With MACE-MPA-0 (machine-learned potential), we obtain for Zr$_2$TiV$_2$N$_5$ in R3m a lowest optical phonon at the zone centre (negative if imaginary) of 86.76 cm⁻¹.
With r2SCAN meta-GGA, we obtain for Cd$_4$S$_3$Te in Pm a lowest optical phonon at the zone centre (negative if imaginary) of 30.69 cm⁻¹.
Calculations on In$_3$Cu$_4$Ni$_4$Pd in P3m1 with PET-OMat-S (machine-learned potential) yield a lowest optical phonon at the zone centre (negative if imaginary) of 38.65 cm⁻¹.
Calculations on VAu$_3$O$_4$ in I-42m with MACE-MPA-0 (machine-learned potential) yield a lowest optical phonon at the zone centre (negative if imaginary) of -120.5 cm⁻¹.
Calculations on InCu$_3$Se$_6$ in Cmmm with MACE-MPA-0 (machine-learned potential) yield a lowest optical phonon at the zone centre (negative if imaginary) of -39.97 cm⁻¹.
Calculations on MoV$_5$C$_4$ in P4/m with GGA-PBEsol yield a lowest optical phonon at the zone centre (negative if imaginary) of 176.5 cm⁻¹.
Calculations on Zn2SbMn3O8 in R-3m with GGA-PBEsol (remark: not the ground state) yield a lowest optical phonon at the zone centre (negative if imaginary) of 85.18 cm⁻¹.
With PET-OMat-S (machine-learned potential), we obtain for BiTl$_4$Ag$_4$Cs$_4$Sb$_3$ in R3m a lowest optical phonon at the zone centre (negative if imaginary) of 25.64 cm⁻¹.
With GGA-PBEsol, we obtain for Co$_2$MoHf$_3$Ge$_3$ in Amm2 a lowest optical phonon at the zone centre (negative if imaginary) of 79.92 cm⁻¹.
With PET-OMat-S (machine-learned potential), we obtain for AlCd$_8$ in I4/mmm a lowest optical phonon at the zone centre (negative if imaginary) of 32.50 cm⁻¹.
With GGA-PBEsol, we obtain for Ga$_3$NAs$_2$ in I-4m2 a lowest optical phonon at the zone centre (negative if imaginary) of 63.91 cm⁻¹.
Calculations on Pd$_2$Pt$_2$Ba$_2$Sb$_3$ in I-4m2 with GGA-PBEsol yield a lowest optical phonon at the zone centre (negative if imaginary) of 44.57 cm⁻¹.
Calculations on Co4AgSn5 in P4/mmm with GGA-PBEsol yield a lowest optical phonon at the zone centre (negative if imaginary) of -30.75 cm⁻¹.
Calculations on HgMn6Se7 in I-4m2 with MACE-MPA-0 (machine-learned potential) yield a lowest optical phonon at the zone centre (negative if imaginary) of 21.59 cm⁻¹.
With PET-MAD-S 1.6 (machine-learned potential), we obtain for RbNaCu4Cl4I2 in Pm a lowest optical phonon at the zone centre (negative if imaginary) of 18.54 cm⁻¹.
Calculations on Cu$_2$AuBa in R-3m with GGA-PBEsol yield a lowest optical phonon at the zone centre (negative if imaginary) of 41.20 cm⁻¹.
Calculations on Sn$_2$LiLu in P4/nmm with GGA-PBEsol yield a lowest optical phonon at the zone centre (negative if imaginary) of 48.72 cm⁻¹.
With PET-OMAD-S (machine-learned potential), we obtain for Pt$_2$RhRu$_5$ in P3m1 a lowest optical phonon at the zone centre (negative if imaginary) of 39.32 cm⁻¹.
Calculations on Al$_4$CdP$_4$S in R3m with PET-OMat-S (machine-learned potential) yield a lowest optical phonon at the zone centre (negative if imaginary) of 49.14 cm⁻¹.
Calculations on RuTi$_2$C in P6$_3$/mmc with HSE06 hybrid DFT yield a lowest optical phonon at the zone centre (negative if imaginary) of 53.57 cm⁻¹.
With MACE-MPA-0 (machine-learned potential), we obtain for aluminum monoxycarbide in R-3m a lowest optical phonon at the zone centre (negative if imaginary) of 129.8 cm⁻¹.
Calculations on AuCuKFrTe$_2$ in P3m1 with PET-MAD-S 1.6 (machine-learned potential) yield a lowest optical phonon at the zone centre (negative if imaginary) of 32.15 cm⁻¹.
With GGA-PBEsol, we obtain for a 2D sheet of magnesium chloride a lowest optical phonon at the zone centre (negative if imaginary) of 155.4 cm⁻¹.
Calculations on SrNiYTaO6 in #216 with GGA-PBEsol yield a lowest optical phonon at the zone centre (negative if imaginary) of -283.0 cm⁻¹.